Simulation summary

compound  symmetry  case  theory  remark  result  lab value
(100)-oriented Co2NbAl surface  #139  -  DFT (r2SCAN)  -  work function Φ 4.51 eV  -
Cs9SbTe3  P4/mmm  -  r2SCAN+rVV10  -  D_calc 3.97 g/cm³; energy of cohesion 2.35 eV atom⁻¹  -
NaSnOF3  #62  -  hybrid DFT (HSE06)  -  calculated band-gap energy (incl. SOC) 4.95 eV; energy above the lowest-energy combination of other phases 97 meV atom⁻¹  -
AgCu9Be5Si5Te20  I-4  -  r2SCAN+rVV10  -  energy above the lowest-energy combination of other phases 11 meV atom⁻¹  -
SiH  #164  -  hybrid DFT (HSE06)  -  calculated minimum direct band gap 2.92 eV  -
2H-SrNiO3  -  -  hybrid DFT (HSE06)  -  calculated band gap 3.04 eV  -
Sn16OTe15  Im-3m  compare: mixture  DFT (LDA)  -  DFT-LDA atomic volume 29.31 A^3/atom; LDA formation energy -0.272 eV atom⁻¹  -
Ca4LaAsSe4  I4/m  -  r2SCAN+rVV10  -  magnetic moment per atom 0.00 μ_B/atom  -
Hf8HgZn2C6Bi  Pmm2  -  DFT (r2SCAN)  -  magnetic moment per atom 0.00 μ_B/atom  -
MgAsTe2Br  R-3m  -  rev-vdW-DF2  -  formation energy per atom -0.60 eV atom⁻¹  -
(001)-oriented La2Pt6Si surface  #99  -  RPBE  relaxed again to a volume 9% larger than its try's  adsorption energy of atomic oxygen at the GGA-RPBE level -0.43 eV; energy of adsorption of CO (GGA-RPBE) -1.59 eV; RPBE adsorption energy of O relative to that of CO 1.17 eV  -
(11-20)-oriented γ-MoC surface  -  -  DFT (LDA)  -  work function Φ 4.55 eV  MoC (phase not stated): work function 3.8 eV
Sc2Al2S2F7  #139  He(i)  SCAN  -  ΔM_tot of the cell on adding one He atom 0.00 μB  -
Ti2Co5Al  #141  -  DFT (r2SCAN)  -  maximum local magnetic moment 2.15 μB; saturation magnetization 0.78 T; abs(P(EF)) 17 %; magnetic energy difference ΔE = E_other − EFM (lowest-energy other order) 52 meV per magnetic atom  -
MgAuScO3  #11  -  DFT (r2SCAN)  -  cell volume per atom 12.2 A^3/atom  -
Lu2Se3  Fddd  -  DFT (r2SCAN)  -  cell volume per atom 27.1 A^3/atom  -
(01-12)-oriented BaPd7ClF15 surface  #146  -  DFT (r2SCAN)  may be polar  surface energy γ 0.65 J/m^2  -
(10-10)-oriented GaN surface  -  -  DFT (r2SCAN)  -  ionization energy 5.86 eV  GaN (P63mc): ionisation energy 7.5 eV (p-type; sum of electron affinity and band gap)
BeInAl2AsSe3S  #1  -  DFT (r2SCAN)  -  magnetic moment per atom 0.00 μ_B/atom  -
KLaCu2Sb2S6  Pmn21  (110) surface, slab: large  the study of adsorption in HSE06 (starting from r2SCAN+rVV10's structures)  -  E_ads of H2O (HSE06) -0.80 eV  -
Sr4GeO6  #167  -  DFT (r2SCAN)  -  shear modulus 59 GPa; Young's modulus E 150 GPa  -
CaHf2N2  #166  -  DFT (r2SCAN)  -  bulk modulus B0 135 GPa  -
RhTaO4  P2/c  -  DFT (r2SCAN)  -  formation energy per atom -2.19 eV atom⁻¹  -
V8O15  P-1  neutral O vacancy, O-rich  DFT (r2SCAN)  -  defect formation enthalpy ΔHf 3.29 eV  -